1. ordered Sn0.5Si0.5O2 in Ima2: r2SCAN (remark: doubtful) hole mass (harmonic mean over directions) 1.839 m_e
2. HfZr2GeO8 in P-4m2: GLLB-SC (remark: doubtful) hole mass (harmonic mean over directions) 1.650 m_e
3. spinel CdIn2O4 in Fd-3m, biaxially strained by +1.6% in the (001) plane: PBE (remark: doubtful) hole mass (harmonic mean over directions) 1.837 m_e
4. SrPbHf2O6 in Fm-3m: SCAN (remark: doubtful) hole mass (harmonic mean over directions) 1.485 m_e